DFT results

AlO6PbSrTa (F-43m) was studied in PBEsol, where its mean electronic relative permittivity equals 5.486, its long-wavelength refractive index (mean over directions) equals 2.342 and its birefringence (extraordinary less ordinary index) equals 0.000.